DFT results

Q: What does DFT (LDA) give for C54 TiGe2 [Fddd]?
A: The density of states within about 0.2 eV of the Fermi level is 0.359 states/eV per atom.

Q: What does DFT-PBEsol give for the (1 0 0) face of FeNiB2 [Pmn21, no. 31] (4.6 Å thick) (remark: doubtful)?
A: The density of states within about 0.2 eV of the Fermi level is 0.465 states/eV per atom.

Task: estimate the rev-vdW-DF2 result for CdSiSeTe2 [R3m, no. 160].
Answer: density of states within about 0.2 eV of the Fermi level 0.403 states/eV per atom

Task: estimate the revPBE result for the (11-20) face of FeCo3 [P-6m2, no. 187] (3.7 Å thick).
Answer: density of states within about 0.2 eV of the Fermi level 1.135 states/eV per atom and largest spin moment on one atom 2.849 μB

Task: estimate the DFT-PBEsol result for the (11-20) face of LaNi2Si [R-3m, no. 166] (6.0 Å thick).
Answer: density of states within about 0.2 eV of the Fermi level 1.019 states/eV per atom

Task: estimate the DFT (r2SCAN) result for Y2Pd2Pb [P4/mbm, no. 127] (remark: doubtful).
Answer: density of states within about 0.2 eV of the Fermi level 0.497 states/eV per atom

Q: What does DFT-PBE give for In2PSb [R3m, no. 160]?
A: The density of states within about 0.2 eV of the Fermi level is 0.058 states/eV per atom.

Q: What does DFT-PBEsol give for NbMo [P2/m, no. 10]?
A: The density of states within about 0.2 eV of the Fermi level is 0.613 states/eV per atom.

Task: estimate the DFT-PBE result for the (0 0 1) face of NaCl-type AlAs (10.6 Å thick).
Answer: density of states within about 0.2 eV of the Fermi level 0.370 states/eV per atom

Task: estimate the LDA (VWN) result for a (101)-oriented film of RuNi (around 8 Å thick, {111} surface in the parent cubic setting).
Answer: density of states within about 0.2 eV of the Fermi level 1.509 states/eV per atom

Task: estimate the DFT-PBEsol result for the (1 1 0) face of NiCuO4 [Imma, no. 74] (6.0 Å thick).
Answer: density of states within about 0.2 eV of the Fermi level 0.503 states/eV per atom, spin polarisation near the Fermi level -70.51 % and largest spin moment on one atom 0.354 μB

Q: What does DFT (LDA) give for the (1 1 1) face of fluorite-type CoSi2 (18.4 Å thick)?
A: The density of states within about 0.2 eV of the Fermi level is 0.484 states/eV per atom.

Task: estimate the revPBE result for the (1 1 1) face of Cu3Au-type LiAu3 (4.6 Å thick) (remark: doubtful).
Answer: density of states within about 0.2 eV of the Fermi level 0.201 states/eV per atom

Task: estimate the DFT (LDA) result for YCl [R-3m].
Answer: density of states within about 0.2 eV of the Fermi level 1.769 states/eV per atom and mean Fermi velocity 0.839 10⁵ m/s

Task: estimate the SCAN result for the (001) surface of Al [Fm-3m] (4.0 Å film) (remark: doubtful: the k-mesh, or the interpolation on it, may be too coarse).
Answer: density of states within about 0.2 eV of the Fermi level 0.399 states/eV per atom

Task: estimate the DFT-PBE result for the (10-10) surface of Mn3Ir [P63/mmc] (13.4 Å film) (remark: doubtful).
Answer: density of states within about 0.2 eV of the Fermi level 1.019 states/eV per atom